Computed values

* F-43m phase of GaSb with C-for-Sb substitution at 6.25% of the Sb positions (doping level 1.1×10²¹ cm⁻³), periodic array of neutral dopants, at the undoped r2SCAN+rVV10 lattice, no spin-orbit coupling: r²SCAN (remark: the same calculation in HSE06 missed its lab check) calculated shift in bandgap energy from the undoped to the doped crystal (host-like band edges) -0.451 eV
* Zr-substituted Zn2SnO4 (P4122) (6.25% Sn-site substitution, [Zr] = 7.7×10²⁰ cm⁻³), periodic array of neutral dopants, at the undoped r2SCAN lattice, no spin-orbit coupling: LAK on r²SCAN geometries (remark: the same calculation in HSE06 missed its lab check) calculated shift in bandgap energy from the undoped to the doped crystal (host-like band edges) 0.087 eV
* P-4m2 GaAlAs2 doped with 1.4×10²¹ cm⁻³ Si (12.5% of the Al sites), ordered alloy, periodic array of neutral dopants, at the undoped r2SCAN lattice, no spin-orbit coupling: LAK on r²SCAN geometries (remark: the same calculation in HSE06 missed its lab check) calculated shift in bandgap energy from the undoped to the doped crystal (host-like band edges) -0.026 eV
* P-4m2 InAlP2 doped with 1.4×10²¹ cm⁻³ Mg (12.5% of the Al sites), ordered alloy, periodic array of neutral dopants, at the undoped r2SCAN lattice, no spin-orbit coupling: TASK on r²SCAN geometries (remark: the same calculation in HSE06 missed its lab check; the band edge that is followed isn't the host's outermost in this method) calculated shift in bandgap energy from the undoped to the doped crystal (host-like band edges) 0.013 eV